{"formula": "BiPd2Sb", "sg": "P-6m2, No. 187", "xc": "r²SCAN", "ΔEf [eV/atom]": -0.36}
{"formula": "TcAgNaF6", "sg": "P-31c, No. 163", "xc": "r²SCAN", "average electron effective mass [m_e]": 31.00}